Simulation summary

compound, space group, system, functional, remark, result
HfTiSi4(001) slab, P2/c, 6.0 Å thick film, GGA-PBEsol, -, workfunction 4.67 eV
Cd4SSe2Te, Pm, "neutral native cadmium interstitial, 32-atom supercell, -1% in-plane biaxial strain, (001)-oriented in the ordered crystal's frame, pure-element reservoirs", rSCAN, doubtful: it includes the strain energy of another functional's geometry, formation enthalpy 2.03 eV